Simulation summary

Within PBEsol on r2SCAN+rVV10 geometries, an M-phase (P21/c) Hf₀.₅Zr₀.₅O₂ (111) film with 6 layers of metal ions and vacuum on both sides (Hf and Zr on alternating cation planes, unpassivated surfaces, 2 La_Hf and 1 V_O per 49 Å² supercell, dopants in the next-to-outermost cation layer) (remark: not checked against measurements) is found to have an energy of solution of lanthanum from hexagonal La₂O₃, forming monoclinic HfO₂ of 0.065 eV per La and a doping-induced change in the vacuum level difference (dopant-side surface minus opposite surface) of -0.66 eV.